Calculated properties

compound  symmetry  case  theory  remark  result
gas-phase dissociative ionization e⁻ + TiCpMe → TiMe + Cp⁺ + 2 e⁻  -  -  CCSD(T)//ωB97X-D3(BJ)  not checked against measurements  0 K thermochemical limit for the reaction 13.05 eV
α-cristobalite SiO2(101) with 4.9 single silanols per nm²  -  reaction O-SiH2(NEt2)* + OH → O-SiH(NEt2)* + H2O (hydrogen abstraction by a radical; following O-H* + SiH2(NEt2)2 → O-SiH2(NEt2)* + HNEt2; the grafted Si is bonded to one O of the surface), 1.63 nm² cell  HSE06-D3(BJ)//r2SCAN+rVV10 with a CCSD(T) cluster correction  not checked against measurements; no saddle was found  overall activation energy (maximum energy increase from any state to any later state, including desorption) 0.57 eV
dissociation of adsorbed AlHF into adsorbed AlH and F on Ir(111)  -  -  harmonic transition-state theory on optB88-vdW//rev-vdW-DF2  the same calculation in rev-vdW-DF2 missed its lab check on barriers; a bond is so stretched that an adsorbate may be little more than its pieces  log10(k_1/s⁻¹), forward step, T = 200 °C -12.8; log10(k_1/s⁻¹), forward step, T = 300 °C -8.4; log10(k_1/s⁻¹), forward step, T = 400 °C -5.3
amorphous In-Ga-Zn oxide (In:Ga:Zn = 5:1:3)  -  O atom (of a hydroxyl; neighbours In at 2.21 Å (which has 6 O), In at 2.25 Å (5 O), In at 2.37 Å (6 O); H at 1.000 Å; 1.0 Å from the defect) at interstitial H (charge +1; as a hydroxyl; nearest metals Zn at 2.3 Å, In at 2.6 Å, In at 2.7 Å, In at 2.8 Å and In at 2.9 Å)  DFT-r2SCAN  not checked against measurements; a learned potential made the glass; without the cell's charged background, about 0.2 eV higher per unit of positive charge; with the core hole its sign may differ  initial-state oxygen 1s core-electron binding energy minus its mean value in the film without defects 0.41 eV; defect-induced initial-state shift in the O 1s binding energy of the same atom 0.60 eV
one HF molecule on free-standing graphene with a 10-atom vacancy cluster (two fused rings) edged by 8 C-H groups (one H per rim carbon)  -  at the penetration transition state  r2SCAN+rVV10  within the noise  4th largest harmonic eigenfrequency of the guest with the host lattice fixed 91 1/cm; harmonic wavenumber of the guest with the sheet held still (5th highest mode, negative if imaginary) -58 cm-1
bixbyite In2O3  Ia-3  interstitial H next to interstitial O, charge -1  DFT-r2SCAN  -  average net Bader charge of 3 indium atoms at a distance of 4.3 Å from the defect centre 1.93 e
gas-phase reaction Hf(NMe2)3(OtBu) → Hf(NMe2)2(OtBu) + NMe2  -  -  a collision-limit estimate on r2SCAN-D4//PBE0-D3(BJ)  not checked against measurements  upper bound on log10(k∞/s⁻¹) at 200 °C -20.1; upper bound on log10(k∞/s⁻¹) at 300 °C -13.1; upper bound on log10(k∞/s⁻¹) at 400 °C -8.2
Rh  Fm3̄m, #225  randomly distributed Al_Rh substitutional defects, c = 12.0/100 per lattice site  DFT-PBEsol  -  minimum interatomic distance r_min for Al-Al pairs 2.71 Å; closest Al···Rh contact 2.56 Å; minimum interatomic distance r_min for Rh-Rh pairs 2.61 Å